Computed values

r2SCAN gives orthorhombic IrPdB in Fdd2 a superconducting transition temperature for μ* = 0.10 of 0.40 K and a superconducting transition temperature for μ* = 0.16 of 0.00 K.